Calculated properties

At the BLYP+D3(BJ) level, Se substituting for N (next to 1 C) in CuC2N3 (space group Cmcm) (1 in 24) shows a net magnetic moment of the simulation cell (spin only) of 1 Bohr magnetons and a maximum local spin moment of 0.521 Bohr magnetons.

At the r2SCAN+D4 level, a H_i^{0} center in CaOBr (space group C2/m) (24-site supercell) shows a net magnetic moment of the simulation cell (spin only) of 0.983 Bohr magnetons and a maximum local spin moment of 0.088 Bohr magnetons.

According to HISS, a Cu_Mn^{0} center in CuMnSeTe (space group Cm) (32-site supercell) has a net magnetic moment of the simulation cell (spin only) of 2.957 Bohr magnetons and a maximum local spin moment of 4.428 Bohr magnetons.

At the DFT (r2SCAN) level, a Mn_Ti center in baddeleyite TiO2 (1 of 8 replaced) shows a net magnetic moment of the simulation cell (spin only) of 3 Bohr magnetons and a maximum local spin moment of 2.606 Bohr magnetons.

According to AM05, a Mn_Zn center in ordered Cd0.5Zn0.5Te (space group P-4m2) (1 of 8 replaced) has a net magnetic moment of the simulation cell (spin only) of 4.998 Bohr magnetons and a maximum local spin moment of 4.212 Bohr magnetons.

At the DFT (PBEsol) level, a Ga_Ta^{0} center in GaTaO4 (space group Pnc2) (24-site supercell) shows a net magnetic moment of the simulation cell (spin only) of 2 Bohr magnetons and a maximum local spin moment of 0.375 Bohr magnetons.

At the DFT (PBEsol) level, Fe substituting for V in VPO4F (space group C2/c) (1 in 4) shows a net magnetic moment of the simulation cell (spin only) of 7 Bohr magnetons and a maximum local spin moment of 3.894 Bohr magnetons.

According to DFT (LDA), a Zn_Si center (site 2 of 2) in 4H-SiC (1 of 16 replaced) (remark: doubtful) has a net magnetic moment of the simulation cell (spin only) of 0.153 Bohr magnetons and a maximum local spin moment of 0.017 Bohr magnetons.

According to DFT (PBEsol), a V_B^{0} center in YbBO3 (space group R-3c) (40-site supercell) (remark: 4f levels left out; 4f moments left out) has a net magnetic moment of the simulation cell (spin only) of 2.999 Bohr magnetons and a maximum local spin moment of 0.544 Bohr magnetons.

At the PBEsol+U level, F substituting for O in Ba2TiSnO6 (space group Fm-3m) (1 in 24) shows a net magnetic moment of the simulation cell (spin only) of 0.998 Bohr magnetons and a maximum local spin moment of 0.421 Bohr magnetons.

At the vdW-DF-cx level, an In_Fe center in Rb3FeO3 (space group C2/m) (1 of 4 replaced) shows a net magnetic moment of the simulation cell (spin only) of 5 Bohr magnetons and a maximum local spin moment of 3.752 Bohr magnetons.

At the DFT (r2SCAN) level, a V_Zn^{0} center in Mg4CdZnO6 (space group C2/m) (48-site supercell) shows a net magnetic moment of the simulation cell (spin only) of 2 Bohr magnetons and a maximum local spin moment of 0.177 Bohr magnetons.

According to r2SCAN+D3(BJ)-ATM, a V_Ca^{0} center in Ca3SiO5 (space group P6_3mc) (36-site supercell) (remark: doubtful) has a net magnetic moment of the simulation cell (spin only) of 2 Bohr magnetons.

According to TASK, I substituting for Se (site 1 of 2) in Mo2S3Se (space group R3m) (1 in 6) (remark: doubtful: the moment doesn't fit the electron count, so bands are partly filled on this k-mesh) has a net magnetic moment of the simulation cell (spin only) of 0.615 Bohr magnetons and a maximum local spin moment of 0.133 Bohr magnetons.

According to DFT (PBEsol), a N_O center (site 2 of 3) in ordered Hf0.25Ti0.75O2 (space group Immm) (1 of 32 replaced) has a net magnetic moment of the simulation cell (spin only) of 1 Bohr magnetons and a maximum local spin moment of 0.607 Bohr magnetons.

According to mTASK, a Sc_Ba center in Ba2LaRuO6 (space group R-3) (1 of 6 replaced) (remark: not the ground state) has a net magnetic moment of the simulation cell (spin only) of 8 Bohr magnetons and a maximum local spin moment of 2.120 Bohr magnetons.

According to DFT (r2SCAN), a Sn_Sb center in K2CuSb (space group Cmcm) (1 of 8 replaced) has a net magnetic moment of the simulation cell (spin only) of 1 Bohr magnetons and a maximum local spin moment of 0.136 Bohr magnetons.

According to HSE12s, a vanadium-for-Pt substitution (next to 6 Se) in PtSeTe (space group C2/m) (1 of 12 replaced) has a net magnetic moment of the simulation cell (spin only) of 1.994 Bohr magnetons and a maximum local spin moment of 1.965 Bohr magnetons.

According to DFT (PBEsol), S substituting for O (site 1 of 2) in NaMn3O6 (space group C2/m) (1 in 18) has a net magnetic moment of the simulation cell (spin only) of 24 Bohr magnetons and a maximum local spin moment of 2.351 Bohr magnetons.

According to DFT (r2SCAN), a neutral Mn vacancy (next to 6 Mn) in Zr3Mn8Ga (space group P3m1) (36-atom cell) (remark: doubtful: the cells may be in different spin or electronic states, so their differences needn't come from the stated change) has a net magnetic moment of the simulation cell (spin only) of 31.74 Bohr magnetons and a maximum local spin moment of 2.061 Bohr magnetons.

According to hybrid DFT (HSE06), F substituting for O (next to 2 Cu and 1 V) in MgCu2V2O8 (space group C2/m) (1 in 16) (remark: not the ground state) has a net magnetic moment of the simulation cell (spin only) of 3 Bohr magnetons and a maximum local spin moment of 0.741 Bohr magnetons.

At the DFT (PBEsol) level, a Cu_In center in rh-In2O3 (1 of 12 replaced) shows a net magnetic moment of the simulation cell (spin only) of 2 Bohr magnetons and a maximum local spin moment of 0.898 Bohr magnetons.

According to DFT (PBEsol), Bi substituting for Se in Mg4SeTe3 (space group R3m) (1 in 4) has a net magnetic moment of the simulation cell (spin only) of 1.001 Bohr magnetons and a maximum local spin moment of 0.290 Bohr magnetons.

According to DFT (PBEsol), a Sn_P center in Na3InP2O8 (space group C2/m) (1 of 8 replaced) has a net magnetic moment of the simulation cell (spin only) of 1 Bohr magnetons and a maximum local spin moment of 0.531 Bohr magnetons.

According to N12, Zn substituting for As in KNa2AsI6 (space group R3) (1 in 4) has a net magnetic moment of the simulation cell (spin only) of 1.005 Bohr magnetons and a maximum local spin moment of 0.083 Bohr magnetons.

According to r2SCAN+D3(BJ), a S_F center (site 1 of 3) in MgAu2F8 (space group C2/m) (1 of 24 replaced) has a net magnetic moment of the simulation cell (spin only) of 1 Bohr magnetons and a maximum local spin moment of 0.608 Bohr magnetons.

At the MS-PBEl level, a Na_Mg center in K2MgC2O6 (space group R-3m) (1 of 4 replaced) (remark: doubtful: the moment doesn't fit the electron count, so bands are partly filled on this k-mesh) shows a net magnetic moment of the simulation cell (spin only) of 0.777 Bohr magnetons and a maximum local spin moment of 0.035 Bohr magnetons.

According to hybrid DFT (HSE06), In substituting for Hf (site 2 of 2) in Ba4Hf3S10 (space group I4/mmm) (1 in 6) (remark: doubtful) has a net magnetic moment of the simulation cell (spin only) of 0.499 Bohr magnetons and a maximum local spin moment of 0.056 Bohr magnetons.

According to PBEsol+SOC, Ni substituting for B in Cu2AlBSe4 (space group I-4) (1 in 4) (remark: doubtful: the moment doesn't fit the electron count, so bands are partly filled on this k-mesh) has a net magnetic moment of the simulation cell (spin only) of 1.591 Bohr magnetons, a maximum local spin moment of 0.714 Bohr magnetons and a highest atom-resolved orbital moment m_L in absolute value of 0.103 Bohr magnetons.

According to DFT (PBEsol), a V_K^{0} center in K2RuO2F4 (space group C2/m) (36-site supercell) has a net magnetic moment of the simulation cell (spin only) of 1 Bohr magnetons and a maximum local spin moment of 0.153 Bohr magnetons.

At the PBEsol+SOC level, a Ga_Nb center in InNbO4 (space group P2/c) (1 of 4 replaced) shows a net magnetic moment of the simulation cell (spin only) of 2 Bohr magnetons, a maximum local spin moment of 0.556 Bohr magnetons and a highest atom-resolved orbital moment m_L in absolute value of 0.002 Bohr magnetons.

According to WC, Bi substituting for Sn in MgTl2SnS4 (space group I-42m) (1 in 4) has a net magnetic moment of the simulation cell (spin only) of 0.968 Bohr magnetons and a maximum local spin moment of 0.194 Bohr magnetons.